Simulation summary

## hexagonal Ba2Ga3Si(11-20) (P-6m2, hexagonal), film 8.6 angstroms in thickness
r2SCAN+SOC results
electronic density of states near the Fermi level (within about 0.2 eV): 0.529 states/eV per atom

## tetragonal TiNbCN(110) (I41md, tetragonal), film 7.7 angstroms in thickness
BEEF-vdW results
electronic density of states near the Fermi level (within about 0.2 eV): 0.481 states/eV per atom

## rhombohedral YScSe2(11-20) (R3m, rhombohedral), film 9.6 angstroms in thickness
LDA results
electronic density of states near the Fermi level (within about 0.2 eV): 0.655 states/eV per atom

## hexagonal Y3RhGa3Sn2(10-10) (P-62m, hexagonal), film 12.4 angstroms in thickness
GGA-PBEsol results
electronic density of states near the Fermi level (within about 0.2 eV): 0.517 states/eV per atom

## monoclinic YPd2Au8(100) (C2/m, monoclinic), film 7.2 angstroms in thickness
HSE06 results
remark: doubtful
electronic density of states near the Fermi level (within about 0.2 eV): 0.293 states/eV per atom

## ZrTiCu (P4/nmm), (100) surface, 6.1 Å film
r²SCAN results
electronic density of states near the Fermi level (within about 0.2 eV): 1.217 states/eV per atom

## tetragonal CaMgLaAg(110) (P4mm, tetragonal), film 8.0 angstroms in thickness
GGA-PBEsol results
electronic density of states near the Fermi level (within about 0.2 eV): 0.962 states/eV per atom

## Gd2CoAl4Ge2 (I4/mmm)
r²SCAN results
electronic density of states near the Fermi level (within about 0.2 eV): 0.263 states/eV per atom
spin polarization ratio near the Fermi energy: -14.29 %
largest on-site spin moment: 6.840 Bohr magnetons

## tetragonal Au3Cu2(110) (I4/mmm, tetragonal), film 8.0 angstroms in thickness
GGA-PBEsol results
electronic density of states near the Fermi level (within about 0.2 eV): 0.310 states/eV per atom

## tetragonal Mg5Pt3(101) (I4/mcm, tetragonal), film 9.4 angstroms in thickness
r²SCAN results
remark: doubtful
electronic density of states near the Fermi level (within about 0.2 eV): 0.389 states/eV per atom

## LaFeSi3 (I4mm), (100) surface, 6.2 Å film
r2SCAN+rVV10 results
electronic density of states near the Fermi level (within about 0.2 eV): 0.684 states/eV per atom

## rhombohedral Y4Zn3Al (R-3m, rhombohedral)
GGA-PBEsol results
electronic density of states near the Fermi level (within about 0.2 eV): 0.912 states/eV per atom

## tetragonal Sc3Rh2Ag(110) (P4/mmm, tetragonal), film 4.5 angstroms in thickness
GGA-PBEsol results
remark: doubtful
electronic density of states near the Fermi level (within about 0.2 eV): 0.749 states/eV per atom

## orthorhombic HfNiSi3(100) (Cmmm, orthorhombic), film 5.8 angstroms in thickness
GGA-PBEsol results
electronic density of states near the Fermi level (within about 0.2 eV): 0.495 states/eV per atom

## monoclinic Hf2PdSi2(010) (C2/m, monoclinic), film 7.8 angstroms in thickness
r²SCAN results
electronic density of states near the Fermi level (within about 0.2 eV): 0.605 states/eV per atom

## orthorhombic TaNbGe(001) (Pnma, orthorhombic), film 8.4 angstroms in thickness
HSE03 results
electronic density of states near the Fermi level (within about 0.2 eV): 0.411 states/eV per atom

## orthorhombic V2Pt(001) (Fmmm, orthorhombic), film 5.9 angstroms in thickness
LDA (VWN) results
electronic density of states near the Fermi level (within about 0.2 eV): 1.494 states/eV per atom

## tetragonal V2Pd3(110) (I4/mmm, tetragonal), film 3.8 angstroms in thickness
HISS results
electronic density of states near the Fermi level (within about 0.2 eV): 0.684 states/eV per atom

## orthorhombic TaRh2(010) (Cmmm, orthorhombic), film 6.0 angstroms in thickness
LDA results
electronic density of states near the Fermi level (within about 0.2 eV): 0.639 states/eV per atom

## tetragonal Mg4GaSn5 (P4/mmm, tetragonal)
MS-B86bl results
electronic density of states near the Fermi level (within about 0.2 eV): 0.416 states/eV per atom

## hexagonal Zr3NbC2N2(11-20) (P-6m2, hexagonal), film 6.3 angstroms in thickness
HSE06 results
electronic density of states near the Fermi level (within about 0.2 eV): 0.440 states/eV per atom

## tetragonal Sc2GaSn3(001) (I41/amd, tetragonal), film 22.6 angstroms in thickness
HSE06 results
electronic density of states near the Fermi level (within about 0.2 eV): 0.435 states/eV per atom

## tetragonal BaYPt2(110) (P4/mmm, tetragonal), film 7.5 angstroms in thickness
r²SCAN results
remark: doubtful
electronic density of states near the Fermi level (within about 0.2 eV): 0.546 states/eV per atom

## tetragonal Nb8Ru(101) (I4/mmm, tetragonal), film 9.2 angstroms in thickness
WC results
electronic density of states near the Fermi level (within about 0.2 eV): 1.031 states/eV per atom